We ran RPBE//rev-vdW-DF2 on (CH3)2NNH2* → CH3N(CH2)NH2* + H* on Rh(111) precovered with 9.9 F/nm² (supercell area of 1.01 nm²) and found that its activation barrier from the adsorbed reactant is 0.61 eV and its energy of the transition state less that on the clean surface, both relative to the gas is -1.75 eV.
When the reaction Ru(C6H6)(chd)* → Ru(cyclo[CCHCHCHCHCH])(chd)* + H* on Ru(10-15) (chd: 1,3-cyclohexadiene) is calculated with RPBE//rev-vdW-DF2 (remark: an adsorbate's ring lies on the surface, and has nearly left its metal), the activation barrier from the adsorbed reactant is 0.28 eV.